Simulation summary

Within r2SCAN, Zr2Pt2GaSb (I-42d) (300 K) is found to have a median phonon MFP for thermal transport of 66 nm, a median speed of heat-carrying phonons of 2.3 km s⁻¹ and a median relaxation time of heat-carrying phonons of 26 ps.

Ba6P3O (Cmc21) (300 K) was studied in r2SCAN+rVV10, where its 50% thermal conductivity accumulation frequency at 100 nm grain size equals 30 1/cm and its 90% thermal conductivity accumulation frequency at 100 nm grain size equals 75 1/cm.

Gd3OsO7 (Amm2) was studied in r2SCAN (remark: without LO-TO splitting), where its highest optical phonon frequency at Γ equals 842 1/cm.

Within r2SCAN, Ca3C3Se (P1) (600 K) is found to have a 3rd-order/2nd-order force ratio in percent for thermal displacements with classical statistics of 23, a percent 4-phonon contribution to τ⁻¹ of heat-carrying phonons of 23 and an off-diagonal contribution to lattice thermal conductivity in percent of 26.

bcc Fe (Im-3m) was studied in r2SCAN, where its vibrational free energy F_vib at T = 50 K equals 39 meV/atom, its vibrational free energy F_vib at T = 100 K equals 37 meV/atom, its vibrational free energy F_vib at T = 200 K equals 25 meV/atom, its vibrational free energy F_vib at T = 298 K equals 2 meV/atom, its vibrational free energy F_vib at T = 600 K equals -111 meV/atom and its vibrational free energy F_vib at T = 1000 K equals -319 meV/atom.

Electrons in CaIn2O4 (Cmcm) was studied in r2SCAN+SOC, where its Seebeck coefficient at 900 K and a carrier concentration of 1e+18 cm⁻³ equals -469 μV K⁻¹, its Seebeck coefficient at 900 K and a carrier concentration of 1e+19 cm⁻³ equals -274 μV K⁻¹ and its Seebeck coefficient at 900 K and a carrier concentration of 1e+20 cm⁻³ equals -109 μV K⁻¹.

Within r2SCAN, AgInW2O8 (P2/c) (600 K) is found to have a median phonon MFP for thermal transport of 3.9 nm, a median speed of heat-carrying phonons of 1.8 km s⁻¹ and a median relaxation time of heat-carrying phonons of 2.3 ps.

IrPSe (Pca21) was studied in r2SCAN, where its hull distance equals 0.0 meV/atom, its atomization energy per atom equals 5.10 eV per atom, its crystal density equals 10.1 g/cm^3 and its ΔEf with SOC equals -0.746 eV per atom. As measured, IrPSe (pyrite-type derivative) has a density of 10.3 g/cm³ (298 K, ordered, X-ray density).

K2Al(SO4)F3 (Pbcn) was studied in r2SCAN (remark: without LO-TO splitting), where its highest optical phonon frequency at Γ equals 1273 1/cm.

Ag2BeSiSe4 (I-4) (300 K) was studied in r2SCAN, where its 3rd-order/2nd-order force ratio in percent for thermal displacements with classical statistics equals 21, its percent 4-phonon contribution to τ⁻¹ of heat-carrying phonons equals 28 and its off-diagonal contribution to lattice thermal conductivity in percent equals 19.

GaGeS (R-3m) was studied in r2SCAN+SOC (remark: The undoped crystal's own electrons and holes change the coefficient by 10 μV/K or more up to 10¹⁸ per cm³ at 600 K and up to 10¹⁹ at 900 K, and the second set's often at heavier doping and lower temperature too. Those values, of which some even have their sign reversed, hang on the gap, and on giving electrons and holes the same relaxation time. r2SCAN usually makes a gap too narrow. HSE06 gives these bands a gap of 0.67 eV), where its undoped Seebeck coefficient at 300 K equals -88 μV K⁻¹, its undoped Seebeck coefficient at 600 K equals -70 μV K⁻¹ and its undoped Seebeck coefficient at 900 K equals -54 μV K⁻¹.

Holes in Cu2Ga2Se3S (C2) was studied in r2SCAN+SOC (remark: The undoped crystal's own electrons and holes change the coefficient by 10 μV/K or more up to 10¹⁸ per cm³ at 900 K, and the second set's often at heavier doping and lower temperature too. Those values hang on the gap, and on giving electrons and holes the same relaxation time. r2SCAN usually makes a gap too narrow. HSE06 gives these bands a gap of 1.51 eV), where its Seebeck coefficient at 600 K and a carrier concentration of 1e+18 cm⁻³ equals 630 μV K⁻¹, its Seebeck coefficient at 600 K and a carrier concentration of 1e+19 cm⁻³ equals 436 μV K⁻¹, its Seebeck coefficient at 600 K and a carrier concentration of 1e+20 cm⁻³ equals 258 μV K⁻¹ and its Seebeck coefficient at 600 K and a carrier concentration of 1e+21 cm⁻³ equals 124 μV K⁻¹.